DFT results

Task: estimate the AM05 result for the point defect Bi_Si in MgAg2SiS4 [I-42m] (sublattice concentration 1/4).
Answer: calculated largest gap near E_F 1.085 eV and calculated gap between the highest occupied and lowest unoccupied levels 0.000 eV

Q: What does DFT-r2SCAN give for a (010)-oriented surface of In2AlP3 [Cm] (film 6.1 angstroms in thickness)?
A: The surface energy γ is 0.89 J/m².

Q: What does DFT-r2SCAN give for the point defect Ge_Ga in Au3Ag3Ga [P63/m] (sublattice concentration 1/4)?
A: The electronic density of states near the Fermi level (within about 0.4 eV) is 0.277 states/eV per atom.

Task: estimate the PBEsol+D3 result for the point defect Ba_La in LaO2 [Immm] (sublattice concentration 1/10) (remark: doubtful: the moment doesn't fit the electron count, so bands are partly filled on this k-mesh).
Answer: total magnetic moment per cell 0.551 μ_B and maximum atom-resolved spin moment 0.047 μ_B

Task: estimate the PBEsol+DMFT result for a (110)-oriented surface of FeCo5Ga4 [P4/mmm] (film 4.0 angstroms in thickness).
Answer: maximum dynamically screened moment of a d shell in the paramagnetic state 2.511 μ_B and largest instantaneous d-shell magnetic moment 2.750 μ_B

Q: What does DFT-r2SCAN give for the point defect Al_Sn in Mo3SnS6Se2 [P3m1] (sublattice concentration 1/4) (remark: doubtful: it includes the strain energy of another functional's geometry)?
A: The substitutional energy is -2.09 eV.

Task: estimate the HISS+SOC result for the (110) surface of IrPtSi [F-43m] (6.0 Å film).
Answer: work function Φ 5.29 eV

Q: What does DFT-PBEsol give for a (110)-oriented surface of LaAgInGa [F-43m] (film 5.0 angstroms in thickness)?
A: The IP is 3.43 eV.